First-principles data

## RbUO3F (P21/m)
r2SCAN shifted to the HSE06 gap results
direct-transition absorption onset at α = 1 × 10⁴ cm⁻¹: 3.90 eV
calculated optical absorption onset relative to Eg: 0.02 eV
direct-transition absorption onset at α = 10 × 10⁴ cm⁻¹: 4.11 eV
direct contribution to the absorption coefficient at 589 nm: 0.00 per μm
ideal PCE at 0.5 μm absorber thickness (direct transitions only): 0.1 %

## rhombohedral Ca₂P₂Se₆ (R3̄)
r2SCAN+rVV10 shifted to the HSE06 gap results
direct-transition absorption onset at α = 1 × 10⁴ cm⁻¹: 3.39 eV
calculated optical absorption onset relative to Eg: 0.13 eV
direct-transition absorption onset at α = 10 × 10⁴ cm⁻¹: 3.82 eV
direct contribution to the absorption coefficient at 589 nm: 0.00 per μm
ideal PCE at 0.5 μm absorber thickness (direct transitions only): 1.9 %

## tetragonal Ra₂Fe₂OSe₂F₂ (I4/mmm)
r2SCAN shifted to the HSE06 gap results
direct-transition absorption onset at α = 1 × 10⁴ cm⁻¹: 3.30 eV
calculated optical absorption onset relative to Eg: 0.18 eV
direct-transition absorption onset at α = 10 × 10⁴ cm⁻¹: 3.88 eV
direct contribution to the absorption coefficient at 589 nm: 0.00 per μm
ideal PCE at 0.5 μm absorber thickness (direct transitions only): 1.8 %

## monoclinic LiSrBO₃ (P2₁/c)
r2SCAN shifted to the HSE06 gap results
direct-transition absorption onset at α = 1 × 10⁴ cm⁻¹: 7.12 eV
calculated optical absorption onset relative to Eg: 0.89 eV
direct-transition absorption onset at α = 10 × 10⁴ cm⁻¹: 7.78 eV
direct contribution to the absorption coefficient at 589 nm: 0.00 per μm
ideal PCE at 0.5 μm absorber thickness (direct transitions only): 0.0 %

## KCuFe(PO4)2 (P21/c)
r2SCAN+U shifted to the HSE06 gap results
direct-transition absorption onset at α = 1 × 10⁴ cm⁻¹: 3.86 eV
calculated optical absorption onset relative to Eg: 0.01 eV
direct-transition absorption onset at α = 10 × 10⁴ cm⁻¹: 4.15 eV
direct contribution to the absorption coefficient at 589 nm: 0.00 per μm
ideal PCE at 0.5 μm absorber thickness (direct transitions only): 0.1 %

## 18H-SiC (P3m1)
r2SCAN shifted to the HSE06 gap results
direct-transition absorption onset at α = 1 × 10⁴ cm⁻¹: 4.72 eV
calculated optical absorption onset relative to Eg: 1.83 eV
direct-transition absorption onset at α = 10 × 10⁴ cm⁻¹: 5.41 eV
direct contribution to the absorption coefficient at 589 nm: 0.00 per μm
ideal PCE at 0.5 μm absorber thickness (direct transitions only): 0.0 %

## C10H12N8O4 (C2/c)
r2SCAN+rVV10 shifted to the HSE06 gap results
direct-transition absorption onset at α = 1 × 10⁴ cm⁻¹: 2.92 eV
calculated optical absorption onset relative to Eg: 0.01 eV
direct-transition absorption onset at α = 10 × 10⁴ cm⁻¹: 3.30 eV
direct contribution to the absorption coefficient at 589 nm: 0.00 per μm
ideal PCE at 0.5 μm absorber thickness (direct transitions only): 5.4 %

## Ba3OSe2 (C2/c)
r2SCAN+rVV10 shifted to the HSE06 gap results
direct-transition absorption onset at α = 1 × 10⁴ cm⁻¹: 3.61 eV
calculated optical absorption onset relative to Eg: 0.05 eV
direct-transition absorption onset at α = 10 × 10⁴ cm⁻¹: 3.90 eV
direct contribution to the absorption coefficient at 589 nm: 0.00 per μm
ideal PCE at 0.5 μm absorber thickness (direct transitions only): 0.8 %

## TlMgGaF6 (Imma)
r2SCAN shifted to the HSE06 gap results
direct-transition absorption onset at α = 1 × 10⁴ cm⁻¹: 6.73 eV
calculated optical absorption onset relative to Eg: 0.02 eV
direct-transition absorption onset at α = 10 × 10⁴ cm⁻¹: 6.75 eV
direct contribution to the absorption coefficient at 589 nm: 0.00 per μm
ideal PCE at 0.5 μm absorber thickness (direct transitions only): 0.0 %

## C4H10N4O2 (P21/c)
r2SCAN+rVV10 shifted to the HSE06 gap results
direct-transition absorption onset at α = 1 × 10⁴ cm⁻¹: 5.92 eV
calculated optical absorption onset relative to Eg: 0.16 eV
direct-transition absorption onset at α = 10 × 10⁴ cm⁻¹: 6.07 eV
direct contribution to the absorption coefficient at 589 nm: 0.00 per μm
ideal PCE at 0.5 μm absorber thickness (direct transitions only): 0.0 %

## monoclinic NaCo₂AlF₈ (P2/m)
r2SCAN+U shifted to the HSE06 gap results
direct-transition absorption onset at α = 1 × 10⁴ cm⁻¹: 5.27 eV
calculated optical absorption onset relative to Eg: 0.06 eV
direct-transition absorption onset at α = 10 × 10⁴ cm⁻¹: 7.46 eV
direct contribution to the absorption coefficient at 589 nm: 0.00 per μm
ideal PCE at 0.5 μm absorber thickness (direct transitions only): 0.0 %

## tetragonal BaCuPS₄ (I4̄)
r2SCAN+rVV10 shifted to the HSE06 gap results
direct-transition absorption onset at α = 1 × 10⁴ cm⁻¹: 3.26 eV
calculated optical absorption onset relative to Eg: 0.11 eV
direct-transition absorption onset at α = 10 × 10⁴ cm⁻¹: 3.49 eV
direct contribution to the absorption coefficient at 589 nm: 0.00 per μm
ideal PCE at 0.5 μm absorber thickness (direct transitions only): 2.4 %

## C14H16N2S2 (P21/c)
r2SCAN+rVV10 shifted to the HSE06 gap results
direct-transition absorption onset at α = 1 × 10⁴ cm⁻¹: 4.47 eV
calculated optical absorption onset relative to Eg: 0.09 eV
direct-transition absorption onset at α = 10 × 10⁴ cm⁻¹: 4.56 eV
direct contribution to the absorption coefficient at 589 nm: 0.00 per μm
ideal PCE at 0.5 μm absorber thickness (direct transitions only): 0.0 %

## monoclinic C₁₀H₁₀F₄N₃NbO (Cc)
r2SCAN+rVV10 shifted to the HSE06 gap results
direct-transition absorption onset at α = 1 × 10⁴ cm⁻¹: 3.82 eV
calculated optical absorption onset relative to Eg: 0.24 eV
direct-transition absorption onset at α = 10 × 10⁴ cm⁻¹: 3.82 eV
direct contribution to the absorption coefficient at 589 nm: 0.00 per μm
ideal PCE at 0.5 μm absorber thickness (direct transitions only): 0.2 %

## monoclinic thulium borate (TmBO₃) (C2/c)
r2SCAN shifted to the HSE06 gap results
remark: 4f levels left out
direct-transition absorption onset at α = 1 × 10⁴ cm⁻¹: 7.75 eV
calculated optical absorption onset relative to Eg: 0.20 eV
direct-transition absorption onset at α = 10 × 10⁴ cm⁻¹: 8.09 eV
direct contribution to the absorption coefficient at 589 nm: 0.00 per μm
ideal PCE at 0.5 μm absorber thickness (direct transitions only): 0.0 %

## trigonal HoYCu₂O₄ (P3̄m1)
r2SCAN shifted to the HSE06 gap results
remark: 4f levels left out
direct-transition absorption onset at α = 1 × 10⁴ cm⁻¹: 4.06 eV
calculated optical absorption onset relative to Eg: 0.11 eV
direct-transition absorption onset at α = 10 × 10⁴ cm⁻¹: 4.11 eV
direct contribution to the absorption coefficient at 589 nm: 0.00 per μm
ideal PCE at 0.5 μm absorber thickness (direct transitions only): 0.0 %

## Rb2Mg3PaF12 (R-3m)
r2SCAN shifted to the HSE06 gap results
direct-transition absorption onset at α = 1 × 10⁴ cm⁻¹: 6.33 eV
calculated optical absorption onset relative to Eg: 2.77 eV
direct-transition absorption onset at α = 10 × 10⁴ cm⁻¹: 6.76 eV
direct contribution to the absorption coefficient at 589 nm: 0.00 per μm
ideal PCE at 0.5 μm absorber thickness (direct transitions only): 0.0 %

## orthorhombic Hg₂SiO₄ (Fddd)
r2SCAN+rVV10 shifted to the HSE06 gap results
direct-transition absorption onset at α = 1 × 10⁴ cm⁻¹: 3.64 eV
calculated optical absorption onset relative to Eg: 0.73 eV
direct-transition absorption onset at α = 10 × 10⁴ cm⁻¹: 4.85 eV
direct contribution to the absorption coefficient at 589 nm: 0.00 per μm
ideal PCE at 0.5 μm absorber thickness (direct transitions only): 0.8 %

## monoclinic Ru₄H₃BC₁₂O₁₂ (Cm)
r2SCAN+rVV10 shifted to the HSE06 gap results
direct-transition absorption onset at α = 1 × 10⁴ cm⁻¹: 3.58 eV
calculated optical absorption onset relative to Eg: 0.02 eV
direct-transition absorption onset at α = 10 × 10⁴ cm⁻¹: 3.58 eV
direct contribution to the absorption coefficient at 589 nm: 0.00 per μm
ideal PCE at 0.5 μm absorber thickness (direct transitions only): 0.8 %

## monoclinic Hg₃VTe₂F₆ (C2/m)
r2SCAN+U shifted to the HSE06 gap results
direct-transition absorption onset at α = 1 × 10⁴ cm⁻¹: 3.83 eV
calculated optical absorption onset relative to Eg: 0.75 eV
direct-transition absorption onset at α = 10 × 10⁴ cm⁻¹: 4.76 eV
direct contribution to the absorption coefficient at 589 nm: 0.00 per μm
ideal PCE at 0.5 μm absorber thickness (direct transitions only): 0.7 %

## triclinic C₁₂H₁₇ClN₂OS (P1̄)
r2SCAN+rVV10 shifted to the HSE06 gap results
direct-transition absorption onset at α = 1 × 10⁴ cm⁻¹: 4.51 eV
calculated optical absorption onset relative to Eg: 0.03 eV
direct-transition absorption onset at α = 10 × 10⁴ cm⁻¹: 4.53 eV
direct contribution to the absorption coefficient at 589 nm: 0.00 per μm
ideal PCE at 0.5 μm absorber thickness (direct transitions only): 0.0 %

## rhombohedral BaSn₄(PO₄)₆ (R3̄)
r2SCAN shifted to the HSE06 gap results
direct-transition absorption onset at α = 1 × 10⁴ cm⁻¹: 6.52 eV
calculated optical absorption onset relative to Eg: 0.79 eV
direct-transition absorption onset at α = 10 × 10⁴ cm⁻¹: 7.02 eV
direct contribution to the absorption coefficient at 589 nm: 0.00 per μm
ideal PCE at 0.5 μm absorber thickness (direct transitions only): 0.0 %

## SrZnOS (Pbca)
r2SCAN shifted to the HSE06 gap results
direct-transition absorption onset at α = 1 × 10⁴ cm⁻¹: 3.83 eV
calculated optical absorption onset relative to Eg: 0.06 eV
direct-transition absorption onset at α = 10 × 10⁴ cm⁻¹: 4.76 eV
direct contribution to the absorption coefficient at 589 nm: 0.00 per μm
ideal PCE at 0.5 μm absorber thickness (direct transitions only): 0.2 %

## tetragonal ordered Ba₀.₇₅Ca₀.₂₅F₂ (I4/mmm)
r2SCAN shifted to the HSE06 gap results
direct-transition absorption onset at α = 1 × 10⁴ cm⁻¹: 8.78 eV
calculated optical absorption onset relative to Eg: 0.27 eV
direct-transition absorption onset at α = 10 × 10⁴ cm⁻¹: 9.74 eV
direct contribution to the absorption coefficient at 589 nm: 0.00 per μm
ideal PCE at 0.5 μm absorber thickness (direct transitions only): 0.0 %

## CaNi2(PO4)2 (R-3)
r2SCAN+U shifted to the HSE06 gap results
direct-transition absorption onset at α = 1 × 10⁴ cm⁻¹: 5.62 eV
calculated optical absorption onset relative to Eg: 0.00 eV
direct-transition absorption onset at α = 10 × 10⁴ cm⁻¹: 5.71 eV
direct contribution to the absorption coefficient at 589 nm: 0.00 per μm
ideal PCE at 0.5 μm absorber thickness (direct transitions only): 0.0 %

## monoclinic C₁₂H₁₃NO₃S (P2₁)
r2SCAN+rVV10 shifted to the HSE06 gap results
direct-transition absorption onset at α = 1 × 10⁴ cm⁻¹: 4.88 eV
calculated optical absorption onset relative to Eg: 0.00 eV
direct-transition absorption onset at α = 10 × 10⁴ cm⁻¹: 4.90 eV
direct contribution to the absorption coefficient at 589 nm: 0.00 per μm
ideal PCE at 0.5 μm absorber thickness (direct transitions only): 0.0 %

## monoclinic K₂SnP₂O₇ (P2₁/c)
r2SCAN shifted to the HSE06 gap results
direct-transition absorption onset at α = 1 × 10⁴ cm⁻¹: 5.39 eV
calculated optical absorption onset relative to Eg: 0.06 eV
direct-transition absorption onset at α = 10 × 10⁴ cm⁻¹: 5.48 eV
direct contribution to the absorption coefficient at 589 nm: 0.00 per μm
ideal PCE at 0.5 μm absorber thickness (direct transitions only): 0.0 %

## monoclinic C₁₂H₁₂Cl₄Cu₂N₆ (C2/c)
r2SCAN+rVV10 shifted to the HSE06 gap results
direct-transition absorption onset at α = 1 × 10⁴ cm⁻¹: 2.91 eV
calculated optical absorption onset relative to Eg: 0.04 eV
direct-transition absorption onset at α = 10 × 10⁴ cm⁻¹: 3.53 eV
direct contribution to the absorption coefficient at 589 nm: 0.00 per μm
ideal PCE at 0.5 μm absorber thickness (direct transitions only): 3.9 %

## rhombohedral RbAg₂Zn₂Br₇ (R32)
r2SCAN+rVV10 shifted to the HSE06 gap results
direct-transition absorption onset at α = 1 × 10⁴ cm⁻¹: 4.01 eV
calculated optical absorption onset relative to Eg: 0.03 eV
direct-transition absorption onset at α = 10 × 10⁴ cm⁻¹: 4.91 eV
direct contribution to the absorption coefficient at 589 nm: 0.00 per μm
ideal PCE at 0.5 μm absorber thickness (direct transitions only): 0.0 %

## orthorhombic Na₃Y₂(BO₃)₃ (Amm2)
r2SCAN shifted to the HSE06 gap results
direct-transition absorption onset at α = 1 × 10⁴ cm⁻¹: 6.36 eV
calculated optical absorption onset relative to Eg: 0.70 eV
direct-transition absorption onset at α = 10 × 10⁴ cm⁻¹: 7.35 eV
direct contribution to the absorption coefficient at 589 nm: 0.00 per μm
ideal PCE at 0.5 μm absorber thickness (direct transitions only): 0.0 %

## triclinic C₉H₁₁BO₄ (P1̄)
r2SCAN+rVV10 shifted to the HSE06 gap results
direct-transition absorption onset at α = 1 × 10⁴ cm⁻¹: 4.69 eV
calculated optical absorption onset relative to Eg: 0.01 eV
direct-transition absorption onset at α = 10 × 10⁴ cm⁻¹: 4.72 eV
direct contribution to the absorption coefficient at 589 nm: 0.00 per μm
ideal PCE at 0.5 μm absorber thickness (direct transitions only): 0.0 %

## CsAcSeS (R3m)
r2SCAN+rVV10 shifted to the HSE06 gap results
direct-transition absorption onset at α = 1 × 10⁴ cm⁻¹: 3.64 eV
calculated optical absorption onset relative to Eg: 0.13 eV
direct-transition absorption onset at α = 10 × 10⁴ cm⁻¹: 3.95 eV
direct contribution to the absorption coefficient at 589 nm: 0.00 per μm
ideal PCE at 0.5 μm absorber thickness (direct transitions only): 0.7 %